DFT results

Within LAK on r2SCAN geometries, an O atom (bonded to 2 Ga and 1 Zn; 3.10 Å from the defect) at interstitial H (charge +1; as a hydroxyl; nearest metals Zn at 2.4 Å, Zn at 2.5 Å, Zn at 2.6 Å, Ga at 2.9 Å and Zn at 3.2 Å) in amorphous mixed oxide of indium, gallium and zinc in the atomic proportions 2:1:3 (remark: such values missed their lab check; a learned potential made the glass; includes a lasting rearrangement of the glass) is found to have a ¹⁷O quadrupole coupling constant (C_Q) of 4.23 MHz.
Within optB88-vdW//rev-vdW-DF2, NH<sub>3</sub>* → NH<sub>2</sub>* + H* on the Al-terminated Ni<sub>2</sub>Al<sub>3</sub>(10-11) surface (remark: the same calculation in rev-vdW-DF2 missed its lab check) is found to have an energy barrier for the surface reaction from the adsorbed initial state of 0.79 eV and a TS energy vs. gas-phase reactant of -0.33 eV.
An In atom (with a share of the trapped electrons; neighbours O at 2.13, 2.24, 2.32 and 2.38 Å; nearest metal In at 2.84 Å; 3.28 Å from the defect) at interstitial H (charge -1; as a hydroxyl; nearest metals In at 2.7 Å, Zn at 2.7 Å, Ga at 2.8 Å, Zn at 2.8 Å and Zn at 3.3 Å) in amorphous mixed oxide of indium, gallium and zinc in the atomic proportions 5:1:6 was studied in LAK ΔSCF on r2SCAN geometries (remark: not checked against measurements; a learned potential made the glass; it may ionize in a larger cell; metals trap two of the electrons, and in HSE06 such forms are almost never as stable as charge +1; without the cell's charged background, about 0.2 eV higher per unit of positive charge), where its ΔBE(In 3d) relative to the In mean in the defect-free film equals -0.47 eV.
an additional Y atom in porous low-k organosilicate (SiCOH) containing two CH3 groups for every three Si (q = +1, mean over supercells) was studied in DD-PBE0 on r2SCAN geometries (remark: not checked against measurements; the glass is a bond-switching model; a saddle is unconfirmed; a lower path may be missing), where its migration barrier over 10 Å from the lowest-energy site equals 5.53 eV.
Be on Ga's site next to Mg on Ga's site in beta-Ga2O3 (C2/m) (charge -1, spin 1/2, on the Ga site with 4 O at a mean 1.84 Å and the Ga site with 6 O at a mean 2.00 Å, about C1 symmetry, nucleus: Mg with 6 O at 2.00 to 2.17 Å, part of the defect, 2.17 Å from the atom with the most spin) was studied in r2SCAN on HSE06 geometries (remark: the isotropic part lacks core polarization), where its A<sub>iso</sub>(²⁵Mg) equals 1.63 MHz and its anisotropic ²⁵Mg hyperfine coupling constant b (A∥ = a + 2b) equals -0.18 MHz.
A loss peak (mostly the O-H stretch of OH bonded to Hf; the higher in wavenumber of 2 such) in the infrared difference spectrum (after less before, reacting groups only, field normal to the surface, 20 cm-1 line width) of the step O-HfCl(OH)2* + H2O → O-Hf(OH)3* + HCl (earlier: HfCl4 binds at O-H and loses Cl as HCl, then H2O replaces the grafted group's Cl with OH, releasing HCl (twice)) on (101) surface of α-cristobalite SiO<sub>2</sub> with 4.9 Q³ silanols/nm² (supercell cross-section 1.6 nm²) was studied in r2SCAN+rVV10 (remark: such values missed their lab check in r2SCAN+rVV10; the product may have lower forms), where its ν̃_harm equals 3856 1/cm.
An O atom (neighbours Zn at 1.97 Å (which has 4 O), In at 2.10 Å (6 O), In at 2.27 Å (5 O), In at 2.45 Å (6 O)) in InGaZnO<sub>4</sub> (amorphous, quench rate = 3 K/ps) (melt-quench model no. 8, without defects, 1 eV smearing, energy calibration from the experimental ZnO peak position) was studied in LAK with a full core hole on r2SCAN geometries (remark: such values missed their lab check; a learned potential made the glass), where its O K-edge absorption onset at a cross section of 0.25 Mb equals 531.55 eV, its O K-edge XAS centroid (528–548 eV) equals 538.20 eV, its X-ray absorption peak energy E<sub>p</sub> (O K edge, 1st of 4 peaks) equals 533.4 eV, its position of the 2nd of 4 oxygen K-edge absorption peaks equals 536.4 eV, its position of the 3rd of 4 oxygen K-edge X-ray absorption peaks equals 542.4 eV and its energy of the 4th of 4 peaks in the oxygen K-edge X-ray absorption spectrum equals 545.0 eV.
Within r2SCAN+rVV10, a free-standing (-111) film of 5 cation layers cut from monoclinic (P21/c) HfO2 (with 1 HF taken up on each face per 44 Å² cell) (remark: not checked against measurements) is found to have an ECN of cation layer 1 from each surface, averaged over the two sides of 6.2, an ECN of cation layer 2 from each surface, averaged over the two sides of 6.8 and an ECN of cation layer 3 from each surface, averaged over the two sides of 6.8.
Within PBEsol on HSE06 geometries, a defect pair of Ge substituting for Al and Mg substituting for Al (GeAl–MgAl) in w-aluminum nitride (charge +1, spin 1/2, about Cs symmetry, nucleus: Al with 4 N at 1.87 to 1.91 Å, 1.91 Å from the atom with the most spin) (remark: the isotropic part lacks core polarization) is found to have an a<sub>iso</sub>(²⁷Al) of -15.3 MHz and a ²⁷Al dipolar hyperfine coupling b (A<sub>∥</sub> = a<sub>iso</sub> + 2b) of 0.63 MHz.
Within DD-PBE0 on HSE06 geometries, a defect pair of Al substituting for In and Mo substituting for In (AlIn–MoIn) in bixbyite indium oxide (Ia-3) (charge +1, spin 1, on the In site with 6 O at a mean 2.18 Å and the In site with 6 O at a mean 2.19 Å, about C1 symmetry, nucleus: In with 6 O at 2.12 to 2.26 Å, 3.3 Å from the atom with the most spin) (remark: the isotropic part lacks core polarization) is found to have an isotropic hyperfine coupling constant a<sub>iso</sub> for ¹¹⁵In of 115 MHz and a b(¹¹⁵In) (A∥ = a + 2b) of 1.78 MHz.
Within DD-RSH-CAM, Rh substituting for Mg (RhMg) in ZnMgO<sub>2</sub> (Pmc2<sub>1</sub>) (atomically ordered alloy) (remark: less sure for a partly filled d or f shell; the host's gap may be too wide) is found to have a (1-/0) CTL above the VBM of 5.60 eV and a (1-/0) CTL below the CBM of 0.13 eV.
Within r2SCAN molecular dynamics, the recoil ejection of H from the surface of Si(111), with one H on each top Si atom, then modified (added HCl: 3.5 per nm²) (kick along the outward normal to the H atom, which has 1 H-Si bond to the surface and lies 0.20 Å below the highest atom, 1.15 nm² cell at 0 K) (remark: this method missed its lab check on differences between elements' cohesive energies) is found to have a threshold recoil energy of 4.24 eV and a ratio of threshold recoil energy to frozen-atom removal energy of 1.11.
Within r2SCAN on HSE06 geometries, a defect pair of Mn substituting for Ga and F at an interstitial site (Mn<sub>Ga</sub>–F<sub>i</sub>) in wurtzite gallium nitride (P6<sub>3</sub>mc) (charge +1, spin 1, about Cs symmetry, nucleus: Ga with 4 N at 1.93 to 1.98 Å, 3.23 Å from the atom with the most spin, mean of 2 alike) (remark: may be spin-contaminated) is found to have a ⁶⁹Ga quadrupolar coupling constant C<sub>Q</sub> of 19.4 MHz and a Voronoi spin population of the atom of 0.005 electrons.
an As dangling bond (backed by one Al, one Ga and one In) with added NH2 near the interface of Al2O3 on As-terminated In0.5Ga0.5As(001) (in In<sub>0.5</sub>Ga<sub>0.5</sub>As, 0.8 Å from the lower As-terminated In<sub>0.5</sub>Ga<sub>0.5</sub>As(001)/Al<sub>2</sub>O<sub>3</sub> interface (no. 2)) was studied in r2SCAN (remark: one site in one model; the site was built around H, so may be tight; a lower structure may be missing; the passivant also bonds to other atoms; not checked against measurements), where its NH<sub>2</sub> removal energy to a free NH<sub>2</sub> radical with E<sub>F</sub> at the In<sub>0.5</sub>Ga<sub>0.5</sub>As conduction-band minimum equals 2.86 eV.
antipolar orthorhombic (Pbca) Hf0.5Zr0.5O2 with Zn on 3.12% of the cation sites and W on 3.12% of the cation sites (stress-free, one quasi-random Hf15Zr15ZnWO64 cell) was studied in r2SCAN+rVV10 (remark: not checked against measurements), where its min(a<sub>pc</sub>, b<sub>pc</sub>, c<sub>pc</sub>) equals 5.004 angstrom, its intermediate pseudo-cubic cell parameter equals 5.061 angstrom and its longest pseudocubic lattice parameter equals 5.228 angstrom.
A C atom (bonded to 2 F, and to O and Ti of the surface) of intact adsorbed CF2 on TiN(111) with a mixed O/OH termination (O:OH = 2:1) filling all sites of the next N layer (coverage = 1.08/nm2) was studied in PBEsol ΔSCF on r2SCAN+rVV10 geometries (remark: not checked against measurements; an idealized termination; at best metastable, as a reacted form is lower), where its XPS chemical shift of C 1s vs. C bonded to 2 F in CF<sub>2</sub>(g) (adsorbate-free surface work function added) equals -5.76 eV.